Calculated properties

Compound	Space group	Theory	Result
monoclinic Eu2TiO5	No. 11	r²SCAN	formation energy -3.3 eV/atom
orthorhombic RaAcCuSe3	No. 63	HSE06	formation energy -1.8 eV/atom
tetragonal Na5LaP8O24	No. 89	r²SCAN	magnetic moment 0.0 μB per atom
CsTlF3	R-3	r²SCAN+rVV10	cell volume per atom 21 Å³ per atom